{"formula": "BuSH adsorbed on α-quartz SiO2(0001) with 9.7 geminal silanols per nm²", "case": "coverage 0.70 per nm², intact", "xc": "r2SCAN+rVV10", "E_def,surf [eV]": 0.24, "ΔE_def of the adsorbate [eV]": 0.01, "adsorbate-surface interaction energy E_int at the adsorbed geometry [eV]": -0.76, "dispersion component of the adsorption energy from the nonlocal correlation functional [eV]": -0.27}
{"formula": "F2 on the chlorinated monoclinic HfO2(-111) slab, terminal Cl at 2.3 nm⁻² and bridging Cl at 6.9 nm⁻²", "case": "coverage 0.76 × 10¹⁴ cm⁻², molecular state", "xc": "r2SCAN+rVV10", "remark": "at best metastable, as a reacted form is lower in r2SCAN+rVV10", "E_def,surf [eV]": 0.07, "ΔE_def of the adsorbate [eV]": 0.30, "adsorbate-surface interaction energy E_int at the adsorbed geometry [eV]": -0.64, "dispersion component of the adsorption energy from the nonlocal correlation functional [eV]": -0.12, "zero-point energy change upon adsorption (ΔZPE) [eV]": 0.01, "highest harmonic wavenumber of the adsorbate [cm^-1]": 576}
{"formula": "SiHCl3 on Si(100)-(2×1) with each dimer atom capped by a single F", "case": "coverage 0.85 × 10¹⁴ cm⁻², molecular state", "xc": "r2SCAN+rVV10", "remark": "at best metastable, as a reacted form is lower in r2SCAN+rVV10", "E_def,surf [eV]": 0.04, "ΔE_def of the adsorbate [eV]": 0.01, "adsorbate-surface interaction energy E_int at the adsorbed geometry [eV]": -0.38, "dispersion component of the adsorption energy from the nonlocal correlation functional [eV]": -0.23, "zero-point energy change upon adsorption (ΔZPE) [eV]": 0.02, "highest harmonic wavenumber of the adsorbate [cm^-1]": 2312}
{"formula": "Pt(MeCp)Me3 adsorbed on amorphous Al2O3 with 7.2 OH per nm²", "case": "coverage 0.90 per nm², intact", "xc": "r2SCAN+rVV10", "remark": "one small patch, and a learned potential made the glass; the surface is metastable, as it has a lower form", "E_def,surf [eV]": 0.02, "ΔE_def of the adsorbate [eV]": 0.02, "adsorbate-surface interaction energy E_int at the adsorbed geometry [eV]": -0.97, "dispersion component of the adsorption energy from the nonlocal correlation functional [eV]": -0.53}
{"formula": "atomic N adsorbed on β-Si3N4(0001) with 6.0 F and 6.0 NH per nm²", "case": "θ = 0.67 nm⁻²", "xc": "r2SCAN+rVV10", "remark": "a bond of the surface opens", "E_def,surf [eV]": 4.15, "adsorbate-surface interaction energy E_int at the adsorbed geometry [eV]": -5.46, "dispersion component of the adsorption energy from the nonlocal correlation functional [eV]": -0.11, "zero-point energy change upon adsorption (ΔZPE) [eV]": 0.12, "highest harmonic wavenumber of the adsorbate [cm^-1]": 1349}
{"formula": "aniline adsorbed on bare bixbyite Y2O3(111)", "case": "coverage 0.52 × 10¹⁴ cm⁻², molecular state", "xc": "r2SCAN+rVV10", "E_def,surf [eV]": 0.10, "ΔE_def of the adsorbate [eV]": 0.04, "adsorbate-surface interaction energy E_int at the adsorbed geometry [eV]": -1.94, "dispersion component of the adsorption energy from the nonlocal correlation functional [eV]": -0.47}
{"formula": "CF4 adsorbed on bare Ru(0001)", "case": "coverage 0.99 per nm², intact", "xc": "r2SCAN+rVV10", "E_def,surf [eV]": 0.00, "ΔE_def of the adsorbate [eV]": 0.00, "adsorbate-surface interaction energy E_int at the adsorbed geometry [eV]": -0.24, "dispersion component of the adsorption energy from the nonlocal correlation functional [eV]": -0.20, "zero-point energy change upon adsorption (ΔZPE) [eV]": 0.01, "highest harmonic wavenumber of the adsorbate [cm^-1]": 1244}
{"formula": "Mo(NMe2)4 adsorbed on TiN(111), with a full layer of NH in the places of the next N", "case": "coverage 1.08 × 10¹⁴ cm⁻², molecular state", "xc": "r2SCAN+rVV10", "remark": "an idealized termination", "E_def,surf [eV]": 0.01, "ΔE_def of the adsorbate [eV]": 0.01, "adsorbate-surface interaction energy E_int at the adsorbed geometry [eV]": -0.72, "dispersion component of the adsorption energy from the nonlocal correlation functional [eV]": -0.60}